Calculated properties

[DFT-HSE06] Cu4ScInAl2S4Se4 (C2), -2% biaxial strain in the (100) plane: calculated bandgap = 2.0 eV
[DFT-PBEsol] IrCdCsCl₆ (P312): mass density = 3.852 g cm⁻³, average nearest-neighbor distance = 2.489 Å, a-axis length = 6.522 Å, lattice parameter c = 7.610 Å, average Cd-site bond length (6 nearest neighbors) = 2.633 Å
[rVV10] C4H6O2 (Fdd2), at 8 GPa (remark: doubtful): directional harmonic mean hole mass ⟨1/m_h*⟩⁻¹ = 1.679 m0
[DFT-r2SCAN] Al₃Cd₂ (P3̄m1): DOS near E_F (about ±0.2 eV) = 0.359 states/eV per atom